{"formula": "Co3Pt4Cu5", "sg": "P3m1", "case": "on the lattice of Co3Ag4Cu5", "xc": "DFT-r2SCAN", "transverse sound velocity v_t of the polycrystalline aggregate [km/s]": 2.067, "Debye temperature from elastic constants [K]": 291.2}
{"formula": "C16H10ZnN4O2", "sg": "P-1", "xc": "r2SCAN+D3(BJ)", "remark": "without LO-TO splitting", "highest Γ-point phonon frequency [cm^-1]": 3207}
{"formula": "TiPbSe", "sg": "P4/nmm", "xc": "BEEF-vdW", "enthalpy of formation [eV per atom]": -0.2}
{"formula": "2H delafossite copper aluminum oxide", "case": "+4.5% shear strain between [1-100] and [0001]", "xc": "DFT-HSE06", "calculated minimum direct band gap [eV]": 3.996, "strain energy E_s [meV per atom]": 2.209, "σ_shear [GPa]": 1.571}
{"formula": "SnPtS4", "sg": "P2/m", "xc": "PET-MAD-S 1.6 (machine-learned potential)", "remark": "doubtful: it includes the strain energy of another functional's geometry", "enthalpy of formation [eV per atom]": -0.5}
{"formula": "NiAg5In4", "sg": "C2/m", "case": "-1.2% biaxial strain in the (001) plane", "xc": "DFT-r2SCAN", "longest Ni bond length in the first coordination shell [Å]": 2.820, "relative change in the (001) interplanar spacing [%]": 1.235}
{"formula": "Ta2MoO8", "sg": "Cmm2", "case": "+1.6% biaxial strain in the (100) plane", "xc": "PBE0@PBE", "calculated VBM–CBM gap [eV]": 3.6}
{"formula": "Ru2Rh4CoCu", "sg": "C222", "xc": "DFT-PBEsol", "mean density of states in a window of roughly ±0.2 eV centred on E_F [states/eV per atom]": 1.308, "spin polarisation in the vicinity of the Fermi level [%]": -7.01, "VRH shear modulus G [GPa]": 141.8, "Young's modulus E in the Hill approximation [GPa]": 362.6, "isotropic Poisson ratio (VRH)": 0.279, "polycrystalline longitudinal sound velocity [km/s]": 6.242}
{"formula": "Cr7Ge", "sg": "I4/mmm", "xc": "PET-OMat-S (machine-learned potential)", "remark": "without LO-TO splitting", "highest Γ-point phonon frequency [cm^-1]": 319}
{"formula": "C7H5I2NO2", "sg": "P-1", "xc": "HSE06+D3(BJ)", "remark": "doubtful", "effective mass of electrons [m0]": 5.78}
{"formula": "Ba2CdSeO6", "sg": "Fm-3m", "xc": "DFT-r2SCAN", "optical reflectivity at a wavelength of 589 nm [%]": 13.88, "refractive index n (λ = 589 nm)": 2.156, "imaginary part of the refractive index at 589 nm": 0.231, "refractive index n (λ = 193 nm)": 2.500, "imaginary part of the refractive index at 193 nm": 0.361}
{"formula": "Co5Ni", "sg": "Cmmm", "case": "+1.6% uniaxial strain along [100]", "xc": "HSEsol", "magnetic moment [μB per atom]": 1.7}
{"formula": "TiIr", "sg": "Pmma", "xc": "rVV10", "mean density of states in a window of roughly ±0.4 eV centred on E_F [states/eV per atom]": 0.888}
{"formula": "Fe10AlGa5", "sg": "Immm", "xc": "PET-OMat-S (machine-learned potential)", "min. optical phonon freq. at Γ (imag. as negative) [cm^-1]": 90.90}
{"formula": "Fe3Pd8", "sg": "C2/m", "xc": "EAM (force field)", "remark": "without LO-TO splitting", "highest Γ-point phonon frequency [cm^-1]": 224}
{"formula": "PdSnF6", "sg": "R-3m", "xc": "DFT-r2SCAN", "volume per atom [Å3/atom]": 13}